Simulation summary

## (2×1) Si(100) with H on every dimer atom, one each, etch step H2O2(g) → H2O (near the surface, with no covalent bond to it) + O (on the site's own Si and its neighbour Si), with the surface's Si-Si (the named bond) parted (the first reaction of H2O2 near the Si-Si dimer bond of (*Ge)(*Si)(*SiH)SiH; Ge in place of one of the site's Si neighbours), 1.18 nm² cell
RPBE//r²SCAN+rVV10 results
remark: r2SCAN+rVV10 missed its lab check on barriers; another bond may react more easily
intrinsic activation energy (relative to the adsorbed reactant): 0.73 eV
TS energy relative to separated reactants: 0.83 eV
reverse reaction barrier: 5.36 eV
effective activation energy E_a,eff (largest uphill climb from any state to a later one): 0.83 eV

## amorphous SiO2 with 4.1 OH/nm², reaction O-[C3H9Si]* + Ir(acac)3 → O-Ir(acac)2* + [C3H9Si]acac (Ir(acac)3 = tris(acetylacetonato)iridium) at a full inhibitor layer of (dimethylamino)trimethylsilane (bound by SiMe3(NMe2) + H* → SiC3H9* + C2H7N; 2.8 per nm²), 1.45 nm² cell
r²SCAN+rVV10 results
remark: not checked against measurements; crowded by its periodic images; from a constrained structure, not a true saddle; one patch of a glass that a learned potential made; the slab has a lower form
E_a from the adsorbed state: 5.01 eV

## aminated monoclinic HfO2(001), with 3.8 bridging NH2 and 3.8 bridging OH per nm², reaction N-H* + SiMe3(NMe2) → N-SiMe3* + HNMe2 (SiMe3(NMe2) = (dimethylamino)trimethylsilane), 1.06 nm² cell
ωB97M-V//r²SCAN+rVV10 results
remark: r2SCAN+rVV10 missed its lab check on barriers; a lower path may exist; the slab has a lower form
E_a from the adsorbed state: 1.57 eV
TS energy relative to separated reactants: 0.80 eV

## β-Si3N4(0001) with 6.0 OH and 6.0 NH per nm², reaction O-H* + Hf(MeCp)2Me(OMe) → O-Hf(MeCp)2(OMe)* + CH4 (Hf(MeCp)2Me(OMe) = methoxo(methyl)bis(methylcyclopentadienyl)hafnium), 1.50 nm² cell
r²SCAN+rVV10 results
remark: this method missed its lab check on barriers; a lower path may exist; the slab has a lower form
E_a from the adsorbed state: 0.90 eV
TS energy relative to separated reactants: -0.21 eV

## hydrogen-passivated silicon (001) 2×1 surface with one buried Ge atom just under the reaction site, reaction Si3H8(g) + H* → SiH3* + Si2H6(g) (exchange with a surface group; the molecule's Si atom gives one of its own H atoms to the leaving group, and takes the surface's) at a surface Si atom, 2.36 nm² cell
RPBE//r²SCAN+rVV10 results
remark: not checked against measurements; a higher saddle may lie on the way; a lower path may exist
activation barrier from the adsorbed state: 1.56 eV
transition state energy with respect to the isolated reactants: 2.00 eV
energy barrier of the reverse surface reaction, from adsorbed products: 1.75 eV
overall barrier height, largest energy difference between any state and a later, higher one, counting desorption: 2.00 eV

## bare TiN(100), reaction AlHMe2 → AlMe2* + H* (AlHMe2 = hydridodimethylaluminium), 1.16 nm² cell
optB88-vdW//r²SCAN+rVV10 results
remark: r2SCAN+rVV10 missed its lab check on barriers
E_a from the adsorbed state: 1.79 eV
TS energy relative to separated reactants: -0.52 eV

## clean Ge0.875Sn0.125(001)-2×1, strained to the lattice of Ge (−1.9%), reaction GeH4(g) → GeH3* + H* (dissociative adsorption) at the two atoms of one dimer (bare Ge and bare Ge), 2.56 nm² cell
r²SCAN+rVV10 results
remark: this method missed its lab check on barriers; one random arrangement of the alloy
activation barrier from the adsorbed state: 0.61 eV
transition state energy with respect to the isolated reactants: 0.23 eV
E_a,rev: 1.87 eV
maximum uphill energy along the reaction pathway, from any state to any later one: 0.61 eV